Simulation summary

Hf2ZrS2Se4 [Cm], sheet, 2 layers / HSE06 / electron affinity (EA) 4.8 eV
chalcopyrite copper gallium diselenide [#122], (110)-oriented surface, 5.9 Å thick film / PBE+D3(BJ) / electron affinity (EA) 4.6 eV [expt.: CuGaSe2 (I-42d): electron affinity = 4 eV]
ordered Zr0.5Ti0.5O2 [#119], (100)-oriented surface, 3.9 Å thick film / GGA-PBE / electron affinity (EA) 3.6 eV
NaCl-type lithium bromide, (001)-oriented surface, 13.5 Å thick film / revPBE+D3(BJ) / electron affinity (EA) 1.5 eV